GGA-PBEsol predicts that the band of the Hf-N stretch of N bonded to two C and Hf (mixed with the rock of CH3 bonded to C; the higher in wavenumber of 2 such; one mode per cell) at the reacting site before the step O-H* + (O)2Hf(NEtMe)2* → (O)3Hf(NEtMe)* + HNEtMe (earlier: Hf(NEtMe)4 binds at O-H and loses NEtMe as HNEtMe, then the grafted group loses NEtMe as HNEtMe to another O-H) on amorphous SiO2 with 4.1 OH per nm² (1.5 nm² cell) (remark: such values missed their lab check in r2SCAN+rVV10; one small patch, and a learned potential made the glass) has a harmonic wavenumber of 569 cm-1.